Computed values

crystal & space group & theory & volume [Å³/atom] \\
\hline
Sc2PdPtSb2 & #6 & r2SCAN meta-GGA & 21.3 \\